Computed values

compound, case, method, remark, "core-level I 3d5/2 binding energy (from the Fermi level, calibrated to one measured line) [eV]"
clean Si-Co-Si trilayer-terminated CoSi₂(111), "I atom (bonded to Ti, and to Co and Si of the surface; one of 2 alike) of intact adsorbed TiI4, surface coverage 0.91 nm⁻²", r2SCAN ΔSCF on r2SCAN+rVV10 geometries, "its lab check passed, but had no case like this; partly dissociated, with a bond stretched by over 18%; at best metastable, as a reacted form is lower", 619.71